Na₂O (sodium monoxide) (#225), element: Na, temperature: 600, vacancies: 0 by PET-MAD, by classical dynamics (remark: an upper limit) → log10 of Na's tracer diffusion coefficient (or its upper limit) at 600 K in the perfect crystal, in dynamics under a universal potential -8.40 cm²/s, log10 of Na's ionic conductivity (or its upper limit) at 600 K in the perfect crystal, in dynamics under a universal potential -3.25 S/cm
Ra₂MnSiO₆ (#4) by r²SCAN+U → largest atomic moment 2.55 μB, magnetisation 0.00 T, lead of parallel spins over the best other order -110 meV per magnetic atom